Simulation summary

[DFT-PBEsol] Pbcn-phase HfO₂ with Sm substituting 6.25% of the cations, compensated by O vacancies at 1.56% of O sites, zero pressure, one Hf₃₀Sm₂O₆₃ SQS (remark: not checked against measurements): energy referenced to the polar Pca21 structure = 85.4 meV per formula unit
[HISS] baddeleyite-type hafnium oxide, cobalt incorporated on the hafnium sublattice (CoHf), total spin moment of 2 μB in the +1 charge state and 3 μB in the 0 charge state, with a metastable structure in the 0 charge state (remark: the same atoms are lower as another defect; the spin is unsure; a lower electronic state was found): total mass-weighted distortion ΔQ (+1/0) = 2.24 amu^½ Å, maximum displacement of any atom between the q = +1 and q = 0 geometries = 0.23 Å
[rev-vdW-DF2] reaction Ru(CH2CHCHCH2)(PhEt)(g) + 12 (CH3)2NNH2(g) → Ru(s) + 12 CH3NCH2(g) + 12 HCN(g) + 20 H2(g), PhEt: ethylbenzene (remark: this method missed its lab check, putting depositions too far uphill): ΔE_rxn (electronic) = 22.03 eV, reaction free energy at 200 °C with each gas at 1 bar = -5.37 eV, reaction free energy at 300 °C with each gas at 1 bar = -9.87 eV, reaction free energy at 400 °C with each gas at 1 bar = -14.43 eV
[optB88-vdW//r²SCAN+rVV10] bare W(110), bis(cyclopentadienyl)dimethylhafnium adsorbed on a full inhibitor layer of acetic acid (bound by AcOH → C2H3O2* + ½ H2; 7.4 per nm²), 1.48 nm² cell (remark: not checked against measurements): adsorption energy of the intact molecule, negative when bound = -0.63 eV
[LAK on r²SCAN geometries] amorphous InGaZnO4 of low density (5.53 g/cm³), O atom (bonded to 1 Ga and 2 Zn; 2.51 Å from the defect) at interstitial H (charge -1; as H on metal; nearest metals Zn at 1.8 Å, In at 1.9 Å, Zn at 2.5 Å, Ga at 2.8 Å and In at 3.1 Å) (remark: such values missed their lab check; a learned potential made the glass; usually not the lowest form at this charge): ¹⁷O quadrupole coupling constant (C_Q) = 4.79 MHz
[HSE06 ΔSCF on r²SCAN geometries] corundum (alumina), carbon–hydrogen defect pair (C_O–Hᵢ), charge +3, atom: Al with 5 O at 1.79 to 1.92 Å and 1 H at 1.82 Å, 1.8 Å from the defect (remark: such values missed their lab check, which had only other elements): Al 2p XPS chemical shift relative to the defect-free host = 1.49 eV
[DD-r²SCAN] 4H-silicon carbide, vacancy–vacancy defect pair (VC–VSi), hk pair with h on the Si sublattice and k on the C sublattice, net magnetic moment 1 μB when the charge is +1 and 2 μB when it is 0 (remark: the spin is unsure; may be a broken-symmetry spin state; such barriers missed their lab check, and real ones can be far lower): ΔEb for hole capture, q = 0 (classical, from potential energy curves along the configuration coordinate) = 0.92 eV, Eb (Marcus), hole capture, q = 0 = 0.88 eV
[r²SCAN+rVV10] 4H polytype of CdZrO₃, P1 crystal, free of mechanical stress (remark: not checked against measurements; the 4H hexagonal cell's phonons weren't tested): mean distance between cadmium and its coordinating neighbours = 2.262 Å, ECN of Cd = 4.7, mean distance between zirconium and its coordinating neighbours = 2.099 Å, ECN of Zr = 5.8
[HSE06 on r²SCAN geometries] amorphous In-Zn oxide (In:Zn = 5:1), O atom (bonded to 4 In; 2.75 Å from the defect) at interstitial H (charge -1; as H on metal; nearest metals In at 1.8 Å, In at 2.6 Å, In at 2.7 Å, In at 3.0 Å and In at 3.1 Å) (remark: such values missed their lab check; a learned potential made the glass; usually not the lowest form at this charge): ¹⁷O quadrupole coupling constant (C_Q) = 3.92 MHz
[HISS] nitrogen incorporated in place of oxygen in an amorphous In-Ga-O network (In-to-Ga ratio of 1 to 2) (remark: a learned potential made the glass; not checked against measurements, and a related check on crystals missed): SD of the (+1/-1) CTL over sites = 0.25 eV, RMS deviation of E(+1/-1) − EV from its site average = 0.26 eV
[r²SCAN ΔSCF on r²SCAN+rVV10 geometries] Mo(110) surface with a 1/2 ML (2×1) oxygen overlayer in threefold sites, C atom (bonded to 3 H and Si; one of 3 alike) of intact adsorbed SiHMe3, adsorbate coverage of 0.89 per nm² (remark: not checked against measurements; at best metastable, as a reacted form is lower): initial-state part of the C 1s shift (relative to C bonded to 3 H and Si in gaseous SiHMe3, after adding the adsorbate-free surface's work function) = 1.04 eV
[RPBE//PBE0-D3(BJ)] gas-phase reaction Al(CH3CH(CH2)CH3)Br2 → Al(CH3)Br2 + CH3CHCH2 (remark: not checked against measurements): molar enthalpy of reaction at 298 K = 40.4 kJ mol⁻¹